Calculated properties

* MnPt (1 1 0) in P4/mmm, #123, 10.1 Å film: DFT (LDA) (remark: not the ground state) net spin moment 2.18 μ_B/atom